Simulation summary

According to DFT (r2SCAN), the (311) surface plane of fluorite-type platinum dialuminide (14.2-Å-thick slab) has a surface energy of 1.84 J/m2. According to DFT-PBEsol, a neutral U_Co center in tetragonal UCoGa₅ (P4/mmm) (28 atoms per supercell) (remark: doubtful) has a density of states within about 0.4 eV of the Fermi level of 1.071 states/eV per atom, a spin polarisation near the Fermi level of 10.17 %, a net spin moment of the cell of 2.295 μB and a largest spin moment on one atom of 1.557 μB.